Simulation summary

A two-dimensional (2D) nanosheet of CdSnTe₂ was studied in DFT (PBE) (remark: doubtful), where its ionization potential equals 4.81 eV.
A two-dimensional (2D) nanosheet of GaS (ε_biax = -3% in plane) was studied in HSE06@PBE, where its ionization potential equals 6.97 eV.
Within DFT (PBE), a two-dimensional (2D) nanosheet of GaSe is found to have an ionization potential of 5.81 eV.
A two-dimensional (2D) nanosheet of GeC (uniaxial strain of +1.6% parallel to the shortest primitive vector) was studied in HSEsol, where its ionization potential equals 5.36 eV.
Within HSE06 hybrid DFT, a two-dimensional (2D) nanosheet of BiSbSe₃ (ε_biax = -1% in plane) (remark: doubtful: the step to a band edge, which was taken from another method's bands, may not hold here) is found to have an ionization potential of 5.77 eV.
A two-dimensional (2D) nanosheet of SnSiS₂Se₂ was studied in RPBE (remark: doubtful), where its ionization potential equals 5.34 eV.
A two-dimensional (2D) nanosheet of Sn₃Ge₅S₄Se₄ (ε_biax = +2% in plane) was studied in DFT (PBEsol) (remark: doubtful), where its ionization potential equals 4.86 eV.
Within HSE06@PBE, a two-dimensional (2D) nanosheet of MoWS₄ is found to have an ionization potential of 5.98 eV.